According to DFT-LDA, ordered SrSi0.5Ge0.5S3 (Fm-3m, cubic) (remark: doubtful: it includes the strain energy of another functional's geometry) has a ΔE_mix vs. Pm-3m SrSiS3 and Pm-3m SrGeS3 of -11.72 meV per atom.